First-principles data

Task: estimate the r2SCAN result for MnInAl2 (P4/nmm, No. 129).
Answer: volume 17.3 Å³/atom